Crystal  Functional  Energy relative to the initial configuration [eV]
Si: silicon with 1 C, 1 P and 1 H added, and 1 Si removed, in charge state +2, structure 48bf93  r²SCAN  -2.52
SiC: 4H-SiC with 3 O added and 1 C removed, in charge state +2, structure cf0f6b  Ours   (PBEsol)  -1.37
HfO2: monoclinic HfO2 with 2 Ti and 2 H added, and 2 Hf removed, structure be5a4d  Ours   (PBEsol)  -1.02
SiO2: α-quartz with 1 F, 2 Ge and 2 O added, and 2 Si removed, in charge state −1, structure f454bd  Ours   (PBEsol)  -2.79
GaN: GaN with 2 Mg, 1 O and 2 H added, and 2 Ga and 1 N removed, in charge state −1, structure 434a8d  Ours   (PBEsol)  -2.52
Ge: germanium with 1 B and 1 N added, and 3 Ge removed, in charge state −1, structure 3ca56a  Ours   (PBEsol)  -0.17
Al2O3: the α-Al2O3(0001) surface with 1 C, 1 F, 1 O and 1 H added, structure 6f44d2  r²SCAN  -8.77
ZrO2: monoclinic ZrO2 with 1 C added and 3 O removed, in charge state −1, structure 8b4f9e  r²SCAN  -0.37